| crystal | space group | method | remark | net magnetic moment μ [μ_B/atom] |
|---|---|---|---|---|
| Zr4Re3 | P6/mmm | r2SCAN | - | 0.00 |
| niobium dioxide bromide (NbO2Br) | Cmcm | r2SCAN | - | 0.00 |
| Pt2Sc2O7 | Fd-3m | r2SCAN | - | 0.00 |
| Hg6GeSe | P3m1 | r2SCAN+rVV10 | - | 0.00 |
| Zr2Ni3Pt3 | P-6m2 | r2SCAN | - | 0.00 |
| MgNpO4 | Cmmm | r2SCAN | - | 0.00 |
| LaPd6In8Pb2 | I4/mmm | r2SCAN | - | 0.00 |
| KBiO2 | C2/c | r2SCAN | - | 0.00 |
| BaCaSiO4 | P3m1 | r2SCAN | - | 0.00 |
| Li2CdSnTe4 | I-4 | r2SCAN+rVV10 | - | 0.00 |
| ZnIn2ZrS5 | P3m1 | r2SCAN+rVV10 | - | 0.00 |
| SrZn2Ge2O7 | Pmn2_1 | r2SCAN | - | 0.00 |
| KNb6S8 | P-3 | r2SCAN+rVV10 | - | 0.00 |
| Li2Al5F | I-4m2 | r2SCAN | - | 0.00 |
| Pb2CdO2I2 | C2/m | r2SCAN+rVV10 | - | 0.00 |
| Li3Ni5FeO9 | C2/m | r2SCAN+U | the magnetic order is undecided | 0.50 |
| Tl2CdHfSe4 | C2/c | r2SCAN+rVV10 | - | 0.00 |
| Li4IrH3 | P-3m1 | r2SCAN | - | 0.01 |
| NaTl2ScF6 | Fm-3m | r2SCAN | - | 0.00 |
| anhydrite II (calcium sulfate) | - | PBEsol | - | 0.00 |
| Sc2CP | P6_3/mmc | r2SCAN | - | 0.00 |
| 3R-indium monoselenide | - | optB86b-vdW | - | 0.00 |
| BaCaTl | I4mm | PBEsol | - | 0.00 |
| KBeBr2Cl | C2/m | r2SCAN+rVV10 | - | 0.00 |